DFT results

## Ta2ZnCl6 (C2/m)
LDA results
remark: doubtful: the average over energy may be far from the value at the Fermi level itself, and can even change the other way
density of states within about 0.4 eV of the Fermi level: 0.269 states/eV per atom

## Tl2PbI4 (C2/m)
PBEsol results
remark: doubtful
hole mass (harmonic mean over directions): 0.937 m_e